Computed values

According to r²SCAN+rVV10, Ta2CSb2 (R-3m) has a real part ε_1 of the complex permittivity for 633 nm light of 6.6 and an imaginary part of the relative permittivity at 633 nm of 20.
At the r²SCAN+rVV10 level, InAsTe3 (P21/m) shows an imaginary part of the interband dielectric function at 3 eV of 25 and an imaginary part of the interband dielectric function at 5 eV of 5.8.
At the HSE06 level, ZnInSbF6 (P3) shows a calculated smallest direct gap of 3.74 eV, a calculated fundamental gap including spin–orbit effects of 3.46 eV and a calculated min. direct gap (incl. SOC) of 3.62 eV.
At the r2SCAN level, ordered LaIn0.5Ga2Al1.5 (P-4m2) shows an imaginary part of the interband dielectric function at 0.5 eV of 85, an imaginary part of the interband dielectric function at 0.75 eV of 68, an imaginary part of the interband dielectric function at 1 eV of 46, an imaginary part of the interband dielectric function at 1.25 eV of 39, an imaginary part of the interband dielectric function at 1.5 eV of 37 and an imaginary part of the interband dielectric function at 2 eV of 28.
At the r2SCAN level, 24R-SiC (R3m) shows a bulk/shear modulus ratio of 1.12, a longitudinal elastic wave velocity (v_l) of 12.4 km s⁻¹, a speed of sound (transverse waves) of 7.93 km s⁻¹, an average sound speed v_avg of 8.72 km s⁻¹, a θ_Debye of 1192 K and a κ_ph,min of 3.3 W m⁻¹ K⁻¹. In experiments on SiC (phase not stated), the longitudinal speed of sound is 11.94 km/s (ceramic, sintered, 3.16 g/cm3), the transverse speed of sound is 7.2 km/s (ceramic, armour-grade tile, density 3.155 g/cm3, ultrasonic) and the Debye temperature is 1200 K (298 K).
According to r²SCAN+rVV10 shifted to the HSE06 gap, C8H5BrCl3N3 (P21/m) has a refractive index for 589 nm light polarised parallel to the b-axis of 1.66, a n(589 nm) at 37° from the a axis of 1.95 and a refractive index at 39° from [001] at a wavelength of 589 nm of 2.09.
According to r2SCAN, Y3Ru2Al9 (Immm) has a 4d orbital population per Y atom (occupied states) of 2.2, a centroid of the occupied Y 4d PDOS (E_F = 0) of -2.18 eV, a 4d orbital population per Ru atom (occupied states) of 7.6, a centroid of the occupied Ru 4d PDOS (E_F = 0) of -2.25 eV, a 3p orbital population per Al atom (occupied states) of 2.2 and a centroid of the occupied Al 3p PDOS (E_F = 0) of -3.07 eV.
At the r²SCAN+rVV10 level, Mg5MnSb4 (P3m1) shows an avg. Bader charge (Mg) of 1.58 e, an avg. Bader charge (Mn) of 0.70 e and an avg. Bader charge (Sb) of -2.15 e.
At the r²SCAN+rVV10 level, Sr5YTe6 (C2/m) shows a density of states at the Fermi level of 0.25 per eV per atom.
According to r²SCAN+rVV10, ordered Rb0.5Na0.5SnBr3 (R3) has an electron mass m* in the basal (ab) plane of 0.88 mₑ and an electron effective mass along the c axis of 0.49 mₑ.
According to r2SCAN, Ba2Ta6O15(SeO3)2 (C2/m) has a second-order elastic constant C44 of 35.6 GPa, a second-order elastic constant C55 of 64.1 GPa, a second-order elastic constant C66 of 72.5 GPa, a second-order elastic constant C15 of -10.0 GPa, a second-order elastic constant C25 of 8.2 GPa and a second-order elastic constant C35 of 2.9 GPa.
According to r2SCAN, Hf4PdPt (P4/mmm) has a first-neighbor distance r(Hf–Pt) of 2.86 angstrom and a first-neighbor distance r(Hf–Pd) of 2.88 angstrom.
According to r2SCAN, Sr3In2GeSi (Imm2) has a plasma energy of 2.41 eV, a √⟨v_F²⟩ of 5.14 ×10⁵ m/s, a bulk resistivity × electron mean free path of 44.4 ×10⁻¹⁶ Ω m², a plasma frequency along the direction where it is lowest of 0.90 eV, a Drude plasma energy (maximum over directions) of 3.02 eV and a ρλ product along the best axis of 25.3 ×10⁻¹⁶ Ω m².
At the r²SCAN+U+rVV10 level, NaCaMnBr5 (C2/c) shows an electron effective mass m_n* (density of states) of 0.41 mₑ, a conduction band effective density of states N_c at 300 K of 6.7e+18 cm^-3, a CB1–CB2 separation within the CBM spin channel of 0.10 eV, a hole effective mass m_p* of 3.9 mₑ, a DOS effective mass m*_DOS (holes) of 4.0 mₑ and an effective DOS N_v (T = 300 K) of 2e+20 cm^-3.
According to r²SCAN+rVV10, C30H22Cl2N2O4Pt (P-1) has a formation energy from the elements of -0.14 eV per atom.
At the r2SCAN level, Sc3Co2IrSn3 (P-62m) shows a magnitude of e²qQ/h at the Co site of 51.7 MHz, a highest Co NQR frequency of 10.4 MHz, a Sn-site V_zz of 12.8 ×10²¹ V/m² and a Sn-site field-gradient asymmetry parameter of 0.47.
At the r2SCAN level, IrSn4 (P3121) shows a plasma energy of 1.91 eV, a √⟨v_F²⟩ of 3.57 ×10⁵ m/s, a bulk resistivity × electron mean free path of 51.0 ×10⁻¹⁶ Ω m², a plasma frequency along the direction where it is lowest of 1.43 eV, a Drude plasma energy (maximum over directions) of 2.62 eV and a ρλ product along the best axis of 28.5 ×10⁻¹⁶ Ω m².
At the r²SCAN+rVV10 level, C7H9BO3 (P21/c) shows a 2p orbital population per C atom (occupied states) of 2.8, a carbon 2p band centre (filled states only, valence band top at zero) of -4.58 eV, a 1s orbital population per H atom (occupied states) of 0.6, a hydrogen 1s band centre (filled states only, valence band top at zero) of -5.71 eV, a 2p orbital population per B atom (occupied states) of 1.3 and a boron 2p band centre (filled states only, valence band top at zero) of -5.28 eV.
According to r²SCAN+U, HgIn2NpBr6 (R3) has a 5d orbital population per Hg atom (occupied states) of 10, a mercury 5d band centre (filled states only, valence band top at zero) of -4.62 eV, a 5s orbital population per In atom (occupied states) of 1.9, an indium 5s band centre (filled states only, valence band top at zero) of -2.45 eV, a 5p orbital population per In atom (occupied states) of 0.8 and a 6d orbital population per Np atom (occupied states) of 2.2.
According to r2SCAN, Ca6Zn5In (Cmmm) has an imaginary part of the interband dielectric function at 3 eV of 5.9 and an imaginary part of the interband dielectric function at 5 eV of 4.1.
At the r2SCAN level, Sr2CuTiSe5 (Cmc21) shows an atomic volume of 24.4 Å³/atom.
At the r2SCAN level, HfFeSi (Pnma) shows a second-order elastic constant C44 of 124 GPa, a second-order elastic constant C55 of 106 GPa and a second-order elastic constant C66 of 157 GPa.
At the HSE06 level, Mg2GaSbN4 (Pmn21) shows a calculated band gap of 2.64 eV.
According to r²SCAN+rVV10, Cs2Bi2PaS6 (C2/m) has a first-neighbor distance r(Pa–S) of 2.75 angstrom, a first-neighbor distance r(Bi–S) of 2.82 angstrom and a first-neighbor distance r(Cs–S) of 3.49 angstrom.